With DFT (r2SCAN), we obtain for a CaPd2As2(100) slab [I4/mmm, #139] (6.4 Å film) an average distance from each atom to its closest neighbor of 2.582 angstrom, a film thickness measured between the outermost atomic centers of 4.713 angstrom and a shortest interatomic distance of 2.435 angstrom. Calculations on rock-salt SrS [Fm-3m, #225] with DFT-PBE yield a static dielectric constant κ of 11.9. In experiments on it, the static permittivity is 9.4. Calculations on O on the N site in BaCa2NSb [P4/mmm, #123] (25% O) with DFT-PBE (remark: doubtful) yield a total magnetic moment per cell of 0.393 μB and a largest local spin magnetic moment μ_spin of 0.011 μB. Calculations on an AlGaMgO4(11-20) slab [R3m, #160] (7.9 Å film) with MS2 (remark: doubtful: it includes the strain energy of another functional's geometry) yield an E_surf of 1.07 J/m2. Calculations on a ThGe2(110) slab [I41/amd, #141] (4.3 Å film) with DFT (r2SCAN) yield a density of electronic states g(E) within roughly 0.2 eV on either side of the Fermi level of 0.664 states/eV per atom. With LDA+U, we obtain for HfZrTi2O8 [P-4m2, #115] (remark: doubtful: the cell and its end members may not have kept one structure) an excess enthalpy over a mechanical mixture of P-4m2 HfZr3O8 and P-4m2 HfTi3O8 of 20.77 meV atom⁻¹. With DFT-PBE, we obtain for a neutral vacancy on the Sb sublattice (site 1 of 2) in a sheet of GeSb2Te4 (28-atom cell, from the pure elements) a formation energy E_f of 0.96 eV. With BLYP, we obtain for a neutral Ni vacancy (site 2 of 3) in Co2PtNi3Si6 [Pm] (24-atom cell) a density of electronic states g(E) within roughly 0.4 eV on either side of the Fermi level of 0.312 states/eV per atom.